| Compound | Symmetry | System | Method | Remark | Result |
|---|---|---|---|---|---|
| monoclinic Pd4SnPbGe2 | #6 | m/n superlattice, m = 1, n = 1 | GGA-PBE | - | calculated band gap 0.00 eV |
| BiInSeTe2 | - | sheet | PBE+D3(BJ) | doubtful | electron affinity 4.81 eV |
| tungsten disulfide | - | sheet, two monolayers in the same orientation, sulfur above sulfur | LDA | - | binding energy of the two layers 0.077 J/m² |
| trigonal CoNiCu2 | #156 | - | PET-OMat-S (machine-learned potential) | - | formation energy 0.05 eV per atom |